Calculated properties

alpha-quartz GeO2 [P3121], Y on Ge's site, charge +1, spin 1, about C1 symmetry, nucleus: O with 1 Ge at 1.81 Å and 1 Y at 2.44 Å, 2.91 Å from the atom with the most spin by DFT-HSE06 (remark: a lower, rearranged state exists; the ground state is unsure) → smallest-magnitude principal value of the ¹⁷O hyperfine tensor 43.5 MHz, ¹⁷O HFC principal value A_ii (second largest in magnitude) 45.1 MHz, ¹⁷O A-tensor eigenvalue of largest magnitude -159 MHz, core-polarisation term of the isotropic ¹⁷O HFCC 57.5 MHz
hexagonal La2O3 [P-3m1, trigonal], Sn on the La site, charge -2, spin 1/2, about C1 symmetry, nucleus: O with 5 La at 2.39 to 2.88 Å, 3.38 Å from the atom with the most spin by DFT-HSE06 (remark: this charge is never the stable one) → smallest-magnitude principal value of the ¹⁷O hyperfine tensor -6.36 MHz, ¹⁷O HFC principal value A_ii (second largest in magnitude) -6.43 MHz, ¹⁷O A-tensor eigenvalue of largest magnitude -13.3 MHz, core-polarisation term of the isotropic ¹⁷O HFCC 1.87 MHz